We ran transition-state theory on r2SCAN+rVV10 on the reaction [C6H5N]H* + Hf(NMe2)4 → [C6H5N]Hf(NMe2)3* + HNMe2 (Hf(NMe2)4 = tetrakis(dimethylamido)hafnium) at a full inhibitor layer of aniline (bound by aniline + OH* → C6H6N* + H2O; 4.5 per nm²) on amorphous Al2O3 with 7.2 OH per nm² (1.11 nm² cell, gas at 10 Pa) (remark: not checked against measurements; from a constrained structure, not a true saddle; one patch of a glass that a learned potential made; the final products' energy is unknown; the slab has a lower form; with estimated vibrations) and found that its log10 of the net rate per site in s⁻¹, ignoring competing reactions (150 °C) is -57.4, its log10 of the net rate per site in s⁻¹, ignoring competing reactions (250 °C) is -47.5 and its log10 of the net rate per site in s⁻¹, ignoring competing reactions (350 °C) is -40.7.